[RPBE-D3//r²SCAN+rVV10] CF2 adsorbed on bare monoclinic HfO2(-111), coverage 0.76 per nm², intact (remark: not checked against measurements; at best metastable, as a reacted form is lower in r2SCAN+rVV10): E_ads (negative for stable adsorption) = -1.48 eV
[RPBE-D3//r²SCAN+rVV10] CdMe2 adsorbed on α-cristobalite SiO2(101) with 4.9 single silanols per nm², molecularly adsorbed at 0.61 per nm² (remark: the same calculation in r2SCAN+rVV10 missed its lab check): E_ads (negative for stable adsorption) = -0.46 eV
[RPBE-D3//r²SCAN+rVV10] GaCl3 on clean α-Al2O3(0001), molecularly adsorbed at 0.73 per nm² (remark: not checked against measurements; counts from the monomer, though the vapour can be largely dimers): E_ads (negative for stable adsorption) = -3.97 eV
[HSE06-D3//r²SCAN+rVV10] HCl adsorbed on hydroxylated monoclinic ZrO2(001), with 7.5 bridging OH per nm², coverage 0.93 per nm², intact (remark: not checked against measurements; at best metastable, as a reacted form is lower in r2SCAN+rVV10): E_ads (negative for stable adsorption) = -0.40 eV
[r²SCAN+rVV10//rev-vdW-DF2] SiI4 on Si-terminated C54-TiSi2(111) (remark: the same calculation in rev-vdW-DF2 missed its lab check): adsorption energy (negative values indicate binding) = -0.73 eV, ΔEf (vs. HI(g), SiH4(g), H2(g)) = -3.49 eV
[rev-vdW-DF2] CH3C(O)CHCCH2 on the mixed aluminum/scandium-terminated Al3Sc (111) surface (remark: this method missed its lab check): adsorption energy (negative values indicate binding) = -3.25 eV, ΔEf (vs. CH4(g), H2O(g), H2(g)) = 4.03 eV
[RPBE-D3//r²SCAN+rVV10] WF6 adsorbed on bare AlN(10-10), coverage 1.08 per nm², intact (remark: not checked against measurements; partly dissociated, with a bond stretched by over 18%; at best metastable, as a reacted form is lower in r2SCAN+rVV10): E_ads (negative for stable adsorption) = -3.26 eV
[rev-vdW-DF2//r²SCAN+rVV10] clean monoclinic WO3(001) substrate after SiCl4 adsorption, molecularly adsorbed at 0.92 per nm² (remark: not checked against measurements): E_ads (negative for stable adsorption) = -0.41 eV
[rev-vdW-DF2] Hacac adsorbed on Ru(10-11), Hacac: acetylacetone (enol) (remark: this method missed its lab check): adsorption energy (negative values indicate binding) = -2.14 eV, ΔEf (vs. CH4(g), H2O(g), H2(g)) = 3.16 eV
[r²SCAN+rVV10] CF4 adsorbate on Si(110) with a complete Si–H termination layer, molecularly adsorbed at 0.80 per nm² (remark: not checked against measurements): E_ads (negative for stable adsorption) = -0.15 eV
[rev-vdW-DF2//r²SCAN+rVV10] PhSH adsorbed on amorphous Si2N2O with 1.7 NH2, 3.4 OH and 3.4 NH per nm², coverage 0.85 per nm², intact (remark: not checked against measurements; one small patch, and a learned potential made the glass; the surface is metastable, as it has a lower form): E_ads (negative for stable adsorption) = -0.67 eV
[r²SCAN+rVV10//rev-vdW-DF2] SiI4 adsorbed on the Si-terminated Mo5Si3(110) surface (remark: the same calculation in rev-vdW-DF2 missed its lab check): adsorption energy (negative values indicate binding) = -2.64 eV, ΔEf (vs. HI(g), SiH4(g), H2(g)) = -5.40 eV
[vdW-DF2] RuCp2 adsorbed on bare θ-TaN(0001), ending in Ta, molecularly adsorbed at 1.12 per nm² (remark: the same calculation in r2SCAN+rVV10 missed its lab check; partly dissociated, with a bond stretched by over 18%; the surface is metastable, as it has a lower form): E_ads (negative for stable adsorption) = -1.84 eV
[HSE06-D3//r²SCAN+rVV10] CH2 adsorbed on the hydroxylated anatase TiO2 (001) surface (4.7 terminal OH nm⁻²), molecularly adsorbed at 0.78 per nm² (remark: not checked against measurements; the real surface's reconstruction is left out; at best metastable, as a reacted form is lower in r2SCAN+rVV10): E_ads (negative for stable adsorption) = -2.61 eV
[rev-vdW-DF2] BH2Cl on the (111) surface of nickel (remark: this method missed its lab check): adsorption energy (negative values indicate binding) = -1.90 eV, ΔEf (vs. BH3(g), HCl(g), H2(g)) = -2.85 eV
[r²SCAN+rVV10] Zr(NMe2)4 adsorbed on bare InP(110), coverage 0.68 per nm², intact (remark: this method missed its lab check): E_ads (negative for stable adsorption) = -2.25 eV
[r²SCAN+rVV10] PhSH adsorbed on Mo(110), with half a layer of O in threefold hollows (2×1), molecularly adsorbed at 0.89 per nm² (remark: not checked against measurements): E_ads (negative for stable adsorption) = -1.39 eV
[ωB97M-V//r²SCAN+rVV10] CH4 adsorbed at the a-Si3N4 surface with 4.3 nm⁻² NH2 and 4.3 nm⁻² NH, molecularly adsorbed at 0.86 per nm² (remark: not checked against measurements; one small patch, and a learned potential made the glass; the surface is metastable, as it has a lower form): E_ads (negative for stable adsorption) = -0.22 eV
[r²SCAN+rVV10] MgCp2 adsorbed on bare rutile SnO2(110), molecularly adsorbed at 0.78 per nm² (remark: not checked against measurements; partly dissociated, with a bond stretched by over 18%; depends on the slab's thickness): E_ads (negative for stable adsorption) = -3.40 eV
[HSE06-D3//r²SCAN+rVV10] MoO2Cl2 adsorbed on Si0.5Ge0.5(100), with OH on each dimer's Si and H on its Ge, on alternate sides of the row, coverage 0.82 per nm², intact (remark: not checked against measurements; one random arrangement of the alloy; at best metastable, as a reacted form is lower in r2SCAN+rVV10): E_ads (negative for stable adsorption) = -1.05 eV
[HSE06-D3//r²SCAN+rVV10] aniline adsorbed on hydroxylated wurtzite ZnO(0001), with 5.6 bridging OH per nm², molecularly adsorbed at 0.92 per nm² (remark: not checked against measurements; the slab has an unscreened polarization field; a bond of the surface opens): E_ads (negative for stable adsorption) = -1.70 eV
[RPBE//rev-vdW-DF2] SiH3Cl adsorbed on the Si-terminated TaSi2(10-12) surface (remark: the same calculation in rev-vdW-DF2 missed its lab check): adsorption energy (negative values indicate binding) = -0.19 eV, ΔEf (vs. SiH4(g), HCl(g), H2(g)) = -0.87 eV
[HSE06-D3//r²SCAN+rVV10] NH3 on 1 ML H-capped 4H-SiC(000-1) (one H atop each top C), molecularly adsorbed at 1.02 per nm² (remark: not checked against measurements): E_ads (negative for stable adsorption) = -0.16 eV
[r²SCAN+rVV10] BH3/TiN(100), clean surface, molecularly adsorbed at 0.86 per nm² (remark: this method missed its lab check; counts from the monomer, though the vapour can be largely dimers): E_ads (negative for stable adsorption) = -2.53 eV
[optB88-vdW//rev-vdW-DF2] AlI3 adsorbed on Al/Co-terminated CoAl(110) (remark: the same calculation in rev-vdW-DF2 missed its lab check; an adsorbate has partly split): adsorption energy (negative values indicate binding) = -3.36 eV, ΔEf (vs. Al(s), HI(g), H2(g)) = -6.31 eV
[r²SCAN+rVV10//rev-vdW-DF2] Al(CH3CH(CH2)CH3)2(Me-AMD) adsorbed on the Al/Ni-terminated NiAl(110) surface, Me-amd: N,N'-dimethylacetamidinate (remark: the same calculation in rev-vdW-DF2 missed its lab check): adsorption energy (negative values indicate binding) = -1.67 eV, formation energy relative to Al(s), CH4(g), NH3(g) and H2(g) = 7.97 eV
[rev-vdW-DF2] AlH2Cl adsorbed on Al-terminated RuAl(100) (remark: this method missed its lab check): adsorption energy (negative values indicate binding) = -2.43 eV, ΔEf (vs. Al(s), HCl(g), H2(g)) = -2.61 eV
[rev-vdW-DF2] HF on the mixed silicon/titanium-terminated Ti5Si3 (0001) surface (remark: this method missed its lab check; the program warned about an electronic state): adsorption energy (negative values indicate binding) = -0.55 eV
[RPBE-D3//r²SCAN+rVV10] CHF3* on β-Ga2O3(010) fluorinated with 2.9 on-top and 8.7 bridging F per nm², molecularly adsorbed at 0.73 per nm² (remark: not checked against measurements; the surface is metastable, as it has a lower form): E_ads (negative for stable adsorption) = -0.31 eV
[rev-vdW-DF2] CO adsorbed on the Rh(111) surface with 4.0 preadsorbed CO per nm², lateral cell area: 1.01 nm² (remark: this method missed its lab check on clean surfaces): adsorption energy (negative values indicate binding) = -1.97 eV, shift in adsorption energy vs. the clean surface (positive if weaker) = 0.14 eV
[ωB97M-V//r²SCAN+rVV10] BCl3 adsorbed on Ge(100)-(2×1), with one H on each dimer atom, coverage 0.78 per nm², intact (remark: not checked against measurements): E_ads (negative for stable adsorption) = -0.24 eV
[ωB97M-V//r²SCAN+rVV10] SiH4 adsorption on the pristine 2×1 diamond(100) surface with symmetric dimers, molecularly adsorbed at 0.99 per nm² (remark: the same calculation in r2SCAN+rVV10 missed its lab check; at best metastable, as a reacted form is lower in r2SCAN+rVV10): E_ads (negative for stable adsorption) = -0.32 eV